Computed values

We ran PET-OMat-S (machine-learned potential) on ScZrTe (P4/nmm) and found that its formation energy from the elements is -0.73 eV per atom.